2,4-pentanedione (enol tautomer) on bare Pd(111) (coverage 0.95 per nm², intact) was studied in vdW-DF2 (remark: the same calculation in r2SCAN+rVV10 missed its lab check), where its adsorption energy, negative when adsorption is favourable equals -0.68 eV.

Within scalar-relativistic CCSD(T), the isolated neutral Ni–Cu diatomic system (lowest electronic state found, relative to the separate atoms) (remark: not checked against measurements; less sure, as one determinant describes the pair poorly) is found to have an interaction energy at a separation of 1.2 Å of 30.58 eV.

Within r²SCAN + a Boltzmann size-effect model, tetragonal ScCu₂Si₂ [I4/mmm] ((100) top surface, current in that plane and perpendicular to [010], single crystal with fully diffuse surfaces) (remark: not checked against measurements; its bulk resistivity comes from a calculation that missed its lab check) is found to have a line resistivity at 295 K (5 nm CD, aspect ratio 1) of 48.9 μΩ cm, a line resistivity at 295 K (10 nm CD, aspect ratio 1) of 29.4 μΩ cm and a line resistivity at 295 K (20 nm CD, aspect ratio 1) of 19.6 μΩ cm.

the aqueous cleavage of the Si-N bond of Si(NH2)(OH)2-NHSiH3 (a cluster model of silicon nitride) by H3PO4 (3 further explicit waters, etchant at 1 mol/L, associative path) was studied in ωB97M-V/C-PCM//B3LYP-D4 (remark: this method missed its lab check), where its Gibbs free energy of association of the separated reactants into the reactant complex at 25 °C equals -12.7 kJ/mol, its ΔG‡(TS1) vs. separated reactants (Si–O formation, 25 °C) equals 8.3 kJ/mol, its free-energy difference at 25 °C (first intermediate, an adduct, minus separated reactants) equals -37.0 kJ/mol, its Gibbs free energy of the second transition state (H transfer) relative to the separated reactants at 25 °C equals 2.6 kJ/mol, its relative free energy at 25 °C of the adduct formed as the second intermediate, with the sum of the isolated reactants set to zero equals -27.2 kJ/mol and its Gibbs energy ΔG of the Si–N bond-breaking transition state TS3 at 25 °C referenced to infinitely separated reactants equals -12.0 kJ/mol.

The recoil ejection of SiF from the surface of hydrogen-terminated silicon (111) surface (one H per topmost atom) after replacing 5.2 hydrogen atoms per square nanometer with fluorine (kick along the outward normal to the group SiF as a whole, which has 3 Si-Si bonds to the surface and whose Si lies 1.62 Å below the highest atom, 1.15 nm² cell at 0 K) was studied in r²SCAN molecular dynamics (remark: this method missed its lab check on differences between elements' cohesive energies; the threshold for a recoil of one of its atoms alone could be quite different), where its Eth for recoil ejection equals 7.26 eV and its recoil threshold in units of the frozen-atom removal energy equals 1.18.

the isolated neutral F–La diatomic system (lowest electronic state found) was studied in scalar-relativistic r²SCAN, where its E(HOMO) at a distance of 0.6 Å equals -3.34 eV, its E(HOMO) at a distance of 0.7 Å equals -3.41 eV, its E(HOMO) at a distance of 0.8 Å equals -2.99 eV, its E(HOMO) at a distance of 0.9 Å equals -2.93 eV, its E(HOMO) at a distance of 1 Å equals -2.36 eV and its E(HOMO) at a distance of 1.1 Å equals -2.35 eV.

An In atom (with a share of the trapped electrons; neighbours O at 2.10, 2.17, 2.20 and 2.47 Å; nearest metal In at 2.86 Å; 2.66 Å from the defect) at interstitial H (charge -1; as a hydroxyl; nearest metals Ga at 2.4 Å, Ga at 2.5 Å, In at 2.7 Å, Ga at 2.8 Å and In at 3.0 Å) in In-Ga-O in the amorphous phase (In:Ga at. ratio 3:1) was studied in HSE06 on r²SCAN geometries (remark: such values missed their lab check, which had only other elements; a learned potential made the glass; it may ionize in a larger cell; metals trap two of the electrons, and in HSE06 such forms are almost never as stable as charge +1; includes a lasting rearrangement of the glass), where its ¹¹⁵In quadrupolar coupling constant C_Q equals -258 MHz and its EFG asymmetry parameter η equals 0.38.

Within r²SCAN, Sn-doped 4H-SiC (P6₃mc, 3.0×10²¹ cm⁻³, 6.25% of C sites substituted) (periodic array of neutral dopants, site beside 4 Si (hexagonal), at the undoped r2SCAN lattice, site symmetry 3m, no spin-orbit coupling) (remark: not checked against measurements; another form is close in energy, and other methods may prefer it; the doped cell is a semimetal) is found to have a calculated mean energy of the second-lowest impurity band in the gap (above the valence band edge) of 1.96 eV, a calculated bottom of the second-lowest impurity band in the gap (above the valence band edge) of 1.26 eV, a calculated top of the second-lowest impurity band in the gap (above the valence band edge) of 3.03 eV, a filling of the second-lowest impurity band in the gap of 83 %, a share on Sn of the second-lowest impurity band in the gap of 33 % and a share on Sn's neighbors of the second-lowest impurity band in the gap of 24 %.

Within HSE06 ΔSCF on HSE06+D3(BJ) geometries, a Se atom (bonded to 3 W at 2.52 to 2.56 Å; 3.0 Å from the defect's centre; 1.8 Å into the monolayer WSe2 from the interface) at a Se vacancy (charge -2; 1.6 Å into the monolayer WSe2 from the interface) in a stack of single-layer WSe₂ with an amorphous HfO₂ overlayer (remark: atoms' shifts narrowly missed their lab check; one small model of the interface) is found to have a core-level Se 3d binding-energy shift (relative to the mean line inside the monolayer WSe2 without the defect) of -0.74 eV.

Within r²SCAN-D4//ωB97X-D3(BJ), the gas-phase dissociative electron attachment e⁻ + BH(OEt) → BH⁻ + OEt (remark: not checked against measurements; a structure keeps a stray imaginary mode) is found to have a 0 K thermochemical threshold energy of 4.84 eV.

Within ωB97M-V//ωB97X-D3(BJ), Cl-atom loss on electron ionization of gaseous AlCl(AsH₃) (products: Al(AsH₃)⁺ + Cl + 2 e⁻) (remark: not checked against measurements) is found to have a 0 K thermochemical threshold energy of 10.40 eV.

Within r²SCAN+rVV10 on rescaled r²SCAN geometries, the F interstitial (Fᵢ) in cubic scandium trialuminide [Pm3̄m] (under 1 bar of F2, if no compound forms) (remark: not checked against measurements; beyond the dilute limit, so only a formal value) is found to have a log₁₀ solubility of F (F/host atomic ratio) at 100 °C of 25.2, a log₁₀ solubility of F (F/host atomic ratio) at 400 °C of 12.4 and a log₁₀ solubility of F (F/host atomic ratio) at 800 °C of 6.6.

Within r²SCAN, an O atom (neighbours Zn at 1.93 Å (which has 4 O), Zn at 1.96 Å (4 O), In at 2.05 Å (6 O); 2.9 Å from the defect) at interstitial H (charge -1; as H on metal; nearest metals In at 1.8 Å, Ga at 2.7 Å, In at 2.9 Å, Ga at 3.3 Å and Ga at 3.7 Å) in amorphous In-Ga-Zn oxide (In:Ga:Zn = 2:2:1) (remark: such values missed their lab check; a learned potential made the glass; usually not the lowest form at this charge; includes a lasting rearrangement of the glass) is found to have a nuclear quadrupole coupling constant C_Q of ¹⁷O of 4.50 MHz and an EFG asymmetry parameter η of 0.43.

Within HSE06 on r²SCAN geometries, an O atom (bonded to 1 Ga and 3 Zn; 3.25 Å from the defect) at interstitial H (charge +1; as a hydroxyl; nearest metals Zn at 2.3 Å, In at 2.3 Å, Zn at 2.4 Å, Ga at 2.7 Å and Zn at 3.0 Å) in In-Ga-Zn oxide (amorphous, 2:1:3 metal atomic ratio) (remark: such values missed their lab check; a learned potential made the glass) is found to have a nuclear quadrupole coupling constant C_Q of ¹⁷O of -2.15 MHz.

Within PBEsol ΔSCF on r²SCAN+rVV10 geometries, a C atom (bonded to 3 H and Si; one of 3 alike) of intact adsorbed SiHMe3 on dehydrated amorphous SiO₂ surface exposing strained silicon atoms and bearing 1.4 free OH groups per square nanometer (coverage 0.69 per nm²) (remark: not checked against measurements; one small patch, and a learned potential made the glass; the surface is metastable, as it has a lower form; at best metastable, as a reacted form is lower) is found to have a core-level C 1s binding-energy shift (relative to C bonded to 3 H and Si in gaseous SiHMe3) of 0.48 eV.

A Si atom (bonded to 3 C and Cl) of intact adsorbed SiMe3Cl on bare Rh(111) (coverage 1.01 per nm²) was studied in r²SCAN ΔSCF on r²SCAN+rVV10 geometries (remark: not checked against measurements; at best metastable, as a reacted form is lower), where its work-function-corrected Si 2p3/2 BE shift (adsorbate-free surface Φ added) relative to Si bonded to 3 C and Cl in gas-phase TMSCl equals -0.54 eV, its initial-state part of the Si 2p3/2 shift (relative to Si bonded to 3 C and Cl in gaseous SiMe3Cl, after adding the adsorbate-free surface's work function) equals 1.33 eV and its final-state (screening) part of the Si 2p3/2 shift (relative to Si bonded to 3 C and Cl in gaseous SiMe3Cl, after adding the adsorbate-free surface's work function) equals -1.87 eV.